DFT results

PBEsol run on V2Nb2CN [P3m1] finished: minimum optical phonon frequency ω_min at the Γ point (imaginary modes negative) = 83.51 cm⁻¹
PET-OMat-S (machine-learned potential) run on trigonal barium calcium bromide (BaCa2Br6) [P-31m], -1.2% uniaxial strain along [0001] finished: minimum optical phonon frequency ω_min at the Γ point (imaginary modes negative) = 22.52 cm⁻¹